According to DFT (r2SCAN), the (001) surface of SnGe2 (space group I41/amd) (13.5 Å film, hydrogen-capped) has a distance between the slab's top and bottom atomic planes, not counting H of 11.99 Å and a shortest distance between non-H atoms of 2.512 Å.
At the DFT (r2SCAN) level, Sc2Se3(0 1 0) surface (space group #70) (8.0 Å thin film) shows a calculated electronic band gap of 1.22 eV. Measurements on bulk Sc2Se3 (Fddd) find a band gap of 2.13 eV.
According to DFT (r2SCAN), the (110) surface of ZrTiPdIn (space group P4mm) (12.8 Å film) has a mean nearest-neighbour distance of 2.764 Å, a geometric slab thickness excluding atomic radii of 11.17 Å and a smallest interatomic separation of 2.571 Å.
According to DFT-PBEsol, a neutral vacant tantalum site (site 3 of 3) in Ta3TiV2C6 (space group #156) (48 atoms/cell) has a near-Fermi-level density of states (DOS, window half-width ≈ 0.4 eV) of 0.349 states/eV per atom.
According to PET-OMat-S (machine-learned potential), Sc substituting for Ca in Ca2MgPd3Sb4 (space group P-4m2) (1 in 8) has a substitution energy of 1.01 eV.
According to r2SCAN+rVV10, B6P5N (space group #189) has a cell volume per atom of 15.9 Å³/atom.
According to DFT (r2SCAN), a neutral vacant calcium site in Ca2ZnSn (space group #123) (32 atoms/cell) has a near-Fermi-level density of states (DOS, window half-width ≈ 0.4 eV) of 0.350 states/eV per atom.
At the DFT-PBEsol level, the (0001) surface of Fe (space group R-3m) (19.3 Å film) shows a work function Φ of 5.33 eV. In experiments on Fe (Im-3m), the work function is 4.31 eV (recommended value for pure surface).
According to DFT (r2SCAN), cobalt on the zinc site (site 1 of 2) in ZnAs2 (space group #14) (substituted fraction x = 1/8) has an a of 9.242 Å, a length of lattice vector b of 7.679 Å, a c-axis lattice parameter of 7.987 Å, an average distance from the impurity site to the 4 nearest atoms of 2.381 Å and a change in average atomic volume of -0.869 %.
According to TM, Ca3Mg4 (space group #176) has a near-Fermi-level density of states (DOS, window half-width ≈ 0.4 eV) of 0.787 states/eV per atom.
At the DFT-PBEsol level, Mn3Fe4(1 0 0) surface (space group #107) (3.7 Å thin film) (remark: doubtful) shows a near-Fermi-level density of states (DOS, window half-width ≈ 0.2 eV) of 1.293 states/eV per atom, a spin polarisation of the electronic states near the Fermi level of -11.32 % and a maximum local spin moment of 3.006 μ_B.
According to rev-vdW-DF2, a neutral Se vacancy (site 1 of 8) in TaNbW2Se8 (space group P3m1) (36-atom cell, from the pure elements) (remark: doubtful: it includes the strain energy of another functional's geometry) has an energy of formation of 2.66 eV.